CsReCl6 in R-3, #148, (11-20) slab, film 4.7 angstroms in thickness / PET-OMat-S (machine-learned potential) / surface energy per unit area 0.03 J m⁻²
Sc2ZrN3 in P-3m1, #164, (10-10) slab, film 5.5 angstroms in thickness / DFT-r2SCAN / surface energy per unit area 2.84 J m⁻²
Ag2CuSnSe4 in I-42m, #121, (100) slab, film 14.2 angstroms in thickness / DFT-r2SCAN / surface energy per unit area 0.55 J m⁻²
ordered Ga0.6Al0.4P0.2Sb0.8 in R3m, #160, (11-20) slab, film 4.2 angstroms in thickness / SevenNet-l3i5 (machine-learned potential) / surface energy per unit area 0.39 J m⁻²
TaCo2Al in Fm-3m, (110) surface, 8.3 Å film / DFT-r2SCAN / surface energy per unit area 2.78 J m⁻²
HfZrBiSb in P-3m1, #164, (11-20) slab, film 10.3 angstroms in thickness / HSE12s (remark: doubtful: it includes the strain energy of another functional's geometry) / surface energy per unit area 1.18 J m⁻²
beta-SrCN2, (10-10) slab, film 4.6 angstroms in thickness / DFT-r2SCAN / surface energy per unit area 1.00 J m⁻²
Ag6ZnGa5 in C2/m, #12, (010) slab, film 13.1 angstroms in thickness / DFT-r2SCAN / surface energy per unit area 0.73 J m⁻²
RuCuAl3 in I4mm, #107, (110) slab, film 4.4 angstroms in thickness / PET-OMat-S (machine-learned potential) / surface energy per unit area 1.34 J m⁻²
CaAgSb in Pnma, #62, (010) slab, film 4.6 angstroms in thickness / DFT-HSE06 (remark: doubtful: it includes the strain energy of another functional's geometry) / surface energy per unit area 0.72 J m⁻²
Y2PtSi in P21/m, #11, (001) slab, film 21.9 angstroms in thickness / HSEsol+SOC (remark: doubtful: it includes the strain energy of another functional's geometry) / surface energy per unit area 1.39 J m⁻²
ordered In0.5Ga0.5P0.75As0.25 in P3m1, #156, (11-20) slab, film 10.1 angstroms in thickness / DFT-r2SCAN / surface energy per unit area 0.55 J m⁻²
MgScZr in I4mm, #107, (110) slab, film 11.3 angstroms in thickness / DFT (LDA) (remark: doubtful: it includes the strain energy of another functional's geometry) / surface energy per unit area 1.57 J m⁻²
Ti5VRh6 in Immm, #71, (001) slab, film 12.1 angstroms in thickness / r2SCAN+D3(BJ) / surface energy per unit area 2.82 J m⁻²
MnFe2Ni3 in Amm2, #38, (010) slab, film 6.9 angstroms in thickness / PET-OMat-S (machine-learned potential) / surface energy per unit area 2.29 J m⁻²
Al2Ge2O7 in C2/c, #15, (001) slab, film 13.7 angstroms in thickness / MACE-MPA-0 (machine-learned potential) / surface energy per unit area 1.13 J m⁻²
ordered Sn0.5Ge0.5Se0.5Te0.5 in Cc, #9, (010) slab, film 4.2 angstroms in thickness / MACE-MPA-0 (machine-learned potential) / surface energy per unit area 0.13 J m⁻²
WCo2Al in P4/mmm, (110) surface, 3.8 Å film / WC (remark: doubtful: it includes the strain energy of another functional's geometry) / surface energy per unit area 2.92 J m⁻²
TiIr2 in Cmmm, #65, (010) slab, film 17.7 angstroms in thickness / DFT-PBEsol / surface energy per unit area 3.23 J m⁻²
MoPt2Cu in P4/mmm, (110) surface, 3.9 Å film / PET-OMat-S (machine-learned potential) / surface energy per unit area 2.12 J m⁻²
YInSe3 in R3c, (11-20) surface, 3.5 Å film / PET-MAD-S 1.6+D3(BJ) (machine-learned potential) / surface energy per unit area 0.69 J m⁻²
ZnInAsSe in R3m, #160, (11-20) slab, film 12.5 angstroms in thickness / PET-MAD-S 1.6+D3(BJ) (machine-learned potential) / surface energy per unit area 0.60 J m⁻²
CdTiTeO6 in P312, #149, (11-20) slab, film 7.7 angstroms in thickness / DFT-r2SCAN / surface energy per unit area 1.25 J m⁻²
VB in Pnma, #62, (001) slab, film 8.5 angstroms in thickness / PET-OMat-S (machine-learned potential) / surface energy per unit area 3.84 J m⁻²
Ca2Y2Au3 in R-3m, (0001) surface, 16.3 Å film / DFT-PBEsol / surface energy per unit area 0.93 J m⁻²
Co2Ni3Al2 in C2/m, #12, (100) slab, film 3.7 angstroms in thickness / MEAM (force field) / surface energy per unit area 1.98 J m⁻²
SrCaAg in C2/m, #12, (010) slab, film 8.7 angstroms in thickness / r2SCAN+D3(BJ) / surface energy per unit area 0.67 J m⁻²
ordered CdS0.5Se0.5 in P3m1, #156, (11-20) slab, film 8.4 angstroms in thickness / Stillinger-Weber (force field) / surface energy per unit area 0.84 J m⁻²
SrRuRhP2 in I-4m2, #119, (100) slab, film 7.9 angstroms in thickness / HSE03 (remark: doubtful: it includes the strain energy of another functional's geometry) / surface energy per unit area 1.41 J m⁻²
ScNi5Al4 in P4/mmm, #123, (110) slab, film 6.1 angstroms in thickness / DFT (LDA) (remark: doubtful: it includes the strain energy of another functional's geometry) / surface energy per unit area 1.87 J m⁻²
MoCoGa in F-43m, #216, (110) slab, film 7.9 angstroms in thickness / r2SCAN+rVV10 / surface energy per unit area 2.98 J m⁻²
SrAuP in P-6m2, #187, (11-20) slab, film 4.3 angstroms in thickness / DFT-PBEsol / surface energy per unit area 0.92 J m⁻²